DFT results

InGaZnO₄ (amorphous, low density, 5.53 g/cm³), O atom (bonded to 1 In, 1 Ga and 1 Zn; 3.05 Å from the defect) at interstitial H (charge -1; as H on metal; nearest metals Ga at 1.6 Å, Zn at 2.0 Å, Ga at 2.6 Å, Zn at 3.1 Å and In at 3.2 Å) | LAK on r²SCAN geometries (remark: such values missed their lab check; a learned potential made the glass; usually not the lowest form at this charge) | ¹⁷O QCC (C_Q): 5.12 MHz